DFT results

Al₁₇O₂₁N₃ (No. 1) was studied in DFT-r2SCAN, where its theoretical density equals 3.70 g cm⁻³, its decomposition energy ΔEd (compound minus competing phases) equals 52 meV atom⁻¹ and its energy of cohesion equals 6.31 eV/atom. AgHgSe (No. 12) was studied in r2SCAN+rVV10, where its theoretical density equals 8.74 g cm⁻³ and its energy of cohesion equals 2.34 eV/atom. Within optB86b-vdW, ordered Sb₂Te₁.₅Se₁.₅ (No. 8) is found to have a theoretical density of 6.15 g cm⁻³ and a decomposition energy ΔEd (compound minus competing phases) of -1 meV atom⁻¹. yttrium heptatantalate (YTa₇O₁₉) (No. 188) was studied in DFT-r2SCAN, where its theoretical density equals 8.29 g cm⁻³ and its energy of cohesion equals 7.41 eV/atom. Within DFT-r2SCAN, NaSbSe₂ (No. 166) is found to have a theoretical density of 4.86 g cm⁻³, a decomposition energy ΔEd (compound minus competing phases) of 33 meV atom⁻¹ and an energy of cohesion of 2.89 eV/atom. Measurements on NaSbSe2 (β, NaCl type, high-temperature modification, Fm-3m) find a density of 4.73 g/cm³ (X-ray density). Within DFT-r2SCAN, vanadium arsenide (VAs) (No. 194) (no spin) is found to have a theoretical density of 6.92 g cm⁻³, an energy of cohesion of 4.30 eV/atom and a total DOS at the Fermi energy of 0.713 per eV per atom. In experiments on VAs (Pnma), the density is 6.28 g/cm³. CuCd2InSe4 (Cm) was studied in r2SCAN+rVV10, where its theoretical density equals 5.69 g cm⁻³, its decomposition energy ΔEd (compound minus competing phases) equals 28 meV atom⁻¹, its energy of cohesion equals 3.13 eV/atom and its total DOS at the Fermi energy equals 0.01 per eV per atom. Within r2SCAN+rVV10, Ga₅As₃Te₃ (No. 25) is found to have a theoretical density of 5.50 g cm⁻³, a decomposition energy ΔEd (compound minus competing phases) of 17 meV atom⁻¹ and an energy of cohesion of 3.28 eV/atom. MgCl₄ (No. 166) was studied in r2SCAN+rVV10, where its theoretical density equals 2.16 g cm⁻³, its decomposition energy ΔEd (compound minus competing phases) equals 43 meV atom⁻¹ and its energy of cohesion equals 2.79 eV/atom. SrW₂O₆ (No. 12) was studied in r2SCAN+U, where its theoretical density equals 7.07 g cm⁻³ and its decomposition energy ΔEd (compound minus competing phases) equals 80 meV atom⁻¹. Within r2SCAN+U, CrVMoO₇ (No. 2) is found to have a theoretical density of 3.70 g cm⁻³ and a decomposition energy ΔEd (compound minus competing phases) of 5 meV atom⁻¹. Within r2SCAN0, Hf₇Sn₈TaF₄₈ (No. 139) is found to have a theoretical density of 4.08 g cm⁻³ and a decomposition energy ΔEd (compound minus competing phases) of 95 meV atom⁻¹. Within DFT-r2SCAN, PaCr₂B₆ (No. 71) is found to have a theoretical density of 8.15 g cm⁻³, a decomposition energy ΔEd (compound minus competing phases) of -60 meV atom⁻¹, an energy of cohesion of 6.22 eV/atom and a total DOS at the Fermi energy of 0.44 per eV per atom. Within rev-vdW-DF2, Ne₆₃Br (No. 225) is found to have a theoretical density of 1.51 g cm⁻³, a decomposition energy ΔEd (compound minus competing phases) of 25 meV atom⁻¹ and a total DOS at the Fermi energy of 0.24 per eV per atom. Within DFT-r2SCAN, Sm₁₁Mg₉Ni₄ (No. 65) is found to have a theoretical density of 5.75 g cm⁻³ and a total DOS at the Fermi energy of 0.86 per eV per atom. Within r2SCANh, CuHg₈Zn₇O₁₆ (No. 12) is found to have a theoretical density of 9.44 g cm⁻³ and a decomposition energy ΔEd (compound minus competing phases) of 73 meV atom⁻¹. Within DFT-r2SCAN, silver copper sulfide (AgCuS) (No. 63) is found to have a theoretical density of 6.14 g cm⁻³, a decomposition energy ΔEd (compound minus competing phases) of 17 meV atom⁻¹ and an energy of cohesion of 3.42 eV/atom. As measured, it has a density of 6.26 g/cm³ (stromeyerite). Within DFT-r2SCAN, Nb₄AlC₃ MAX phase is found to have a theoretical density of 6.95 g cm⁻³, a decomposition energy ΔEd (compound minus competing phases) of 10 meV atom⁻¹, an energy of cohesion of 7.17 eV/atom and a total DOS at the Fermi energy of 0.28 per eV per atom. As measured, it has a density of 6.97 g/cm³ (ceramic). Within DFT-r2SCAN, TbAgGa₂ (No. 63) is found to have a theoretical density of 8.72 g cm⁻³, a decomposition energy ΔEd (compound minus competing phases) of 58 meV atom⁻¹ and a total DOS at the Fermi energy of 0.36 per eV per atom. ThNi2 (P6/mmm) was studied in DFT-r2SCAN, where its theoretical density equals 10.68 g cm⁻³, its decomposition energy ΔEd (compound minus competing phases) equals 36 meV atom⁻¹, its energy of cohesion equals 5.45 eV/atom and its total DOS at the Fermi energy equals 1.08 per eV per atom. Within r2SCAN+rVV10, perovskite CaZrS3 (Pnma) is found to have a theoretical density of 3.44 g cm⁻³, a decomposition energy ΔEd (compound minus competing phases) of 18 meV atom⁻¹ and an energy of cohesion of 5.53 eV/atom. Within r2SCAN+rVV10, Ba₂CdTe₃ (No. 62) is found to have a theoretical density of 5.70 g cm⁻³, a decomposition energy ΔEd (compound minus competing phases) of -7 meV atom⁻¹ and an energy of cohesion of 3.80 eV/atom. CaNi₂Sn (No. 194) was studied in DFT-r2SCAN, where its theoretical density equals 5.82 g cm⁻³, its decomposition energy ΔEd (compound minus competing phases) equals 49 meV atom⁻¹, its energy of cohesion equals 3.97 eV/atom and its total DOS at the Fermi energy equals 0.53 per eV per atom. Within r2SCAN+rVV10, CaY₂Te₄ (No. 10) is found to have a theoretical density of 5.06 g cm⁻³, a decomposition energy ΔEd (compound minus competing phases) of 13 meV atom⁻¹ and an energy of cohesion of 4.73 eV/atom.